crystal, space group, system, theory, result
Be2Ta, Fd-3m, -, r2SCAN+rVV10, magnetic moment 0.0 μB/atom
W2Ti2C3, C2/m, (101) facet, r²SCAN, surface energy per unit area 2.3 J m-2
cesium pentatitanate, C2/m, -, r2SCANh, ion-clamped dielectric constant 3.72; minimum optical phonon frequency at q = 0 40 cm⁻¹; highest optical phonon frequency for q → 0 including the nonanalytic term 963 cm⁻¹
ZnAg2SiTe4, I-4, -, r²SCAN, electronic part of the relative permittivity at the r²SCAN level 9.22